Calculated properties

Formula & Symmetry & System & Functional & Remark & Result \\
\hline
L12 TiPt$_3$ & Pm$\bar{3}$m & Ta substituting for Ti (Ta$_{Ti}$), 1 in 8 & HSE06 hybrid DFT & - & N(E) within ~0.4 eV of E$_F$ 0.511 states/eV per atom \\
rhombohedral Ca$_4$IrO$_6$ & R$\bar{3}$c & Al substituting for Ir (Al$_{Ir}$), 1 in 4 & DFT (PBEsol) & - & substitution energy E$_{sub}$ -5.3 eV \\
tetragonal YBiS & P4/nmm & - & DFT (PBEsol) & doubtful & N(E) within ~0.4 eV of E$_F$ 0.151 states/eV per atom \\
tetragonal TiTa$_2$Nb$_3$Ru$_6$ & I4mm & - & AM05 & doubtful: the average over energy may be far from the value at the Fermi level itself, and can even change the other way & N(E) within ~0.4 eV of E$_F$ 0.800 states/eV per atom \\
Zr$_2$NbIn & - & slab model of the (110) surface, about 12 Å thick, with Al for the outermost In & MS-B86bl & - & N(E) within ~0.2 eV of E$_F$ 1.147 states/eV per atom \\
rock-salt TiN & Fm$\bar{3}$m & Al substituting for Ti (Al$_{Ti}$), 1 in 16 & vdW-DF3-opt2 & doubtful: it includes the strain energy of another functional's geometry & substitution energy E$_{sub}$ 1.6 eV \\
orthorhombic RhAgCu$_5$Al & Pmm2 & - & PET-OMAD-S (machine-learned potential) & - & atomic volume 13 Å3/atom \\
Ta2W2SSe7 & P3m1 & - & rVV10 & - & N(E) within ~0.4 eV of E$_F$ 0.386 states/eV per atom \\
orthorhombic Ga$_6$N$_2$As$_3$Sb & Pmm2 & - & HSE12s & - & calculated E$_{gap}$ 0.0 eV \\
rhombohedral P$_4$N$_3$Cl$_{11}$ & R3 & Si substituting for N (Si$_{N}$), 1 in 6 & DFT (PBEsol) & doubtful & calculated largest energy gap near the Fermi level 1.056 eV \\
ScInS2 & R-3m & Zn substituting for In, 1 in 7 & r2SCAN meta-GGA & doubtful: the cell's symmetry or starting geometry may have kept it from a lower structure & substitution energy E$_{sub}$ 1.4 eV \\
Nb2Se3Te & P-6m2 & Cl substituting for Te, 1 in 6 & rVV10 & - & N(E) within ~0.4 eV of E$_F$ 0.778 states/eV per atom \\
InSb$_2$Te$_4$ & - & neutral Te-on-In antisite (Te$_{In}$) in a sheet, 28-atom cell, from the pure elements & MS0 & doubtful: it includes the strain energy of another functional's geometry & ΔE$_f$ 1.0 eV \\
tetragonal CoNi$_3$Cu$_2$ & P4mm & (110) face, 3.5 Å film & HSE06 hybrid DFT & doubtful: the cells may be in different spin or electronic states, so their differences needn't come from the stated change & maximum spin magnetic moment on a single atom 2.339 μ_B \\
In2Ga4P5As & P3m1 & - & HSE06 hybrid DFT & - & calculated largest energy gap near the Fermi level 1.679 eV; calculated HOMO-LUMO gap 1.679 eV \\
tetragonal LaPd$_9$In$_2$ & P4/mmm & Ga substituting for In (Ga$_{In}$), 1 in 4 & DFT (PBEsol) & - & N(E) within ~0.4 eV of E$_F$ 0.667 states/eV per atom \\